Computed values

## Zr$_{2}$ZnN (space group Cmcm)
r²SCAN results
density: 6.967 g/cm³
mean distance to the nearest neighbour: 2.331 Å
lattice constant a: 3.284 Å
lattice constant b: 17.12 Å
lattice constant c: 4.440 Å
mean distance from N to its 6 nearest neighbours: 2.261 Å

## L10 MnAl
r²SCAN results
net magnetic moment: 1.4 μB per atom